formula; space group; system; method; ionization potential [eV]
Te5Se; C2, no. 5; (100) surface, slab thickness = 17.6 Å; DFT-LDA; 5.1
rock-salt NaF; Fm-3m; (001) surface, 11.3 Å film; r2SCAN+D3(BJ); 7.2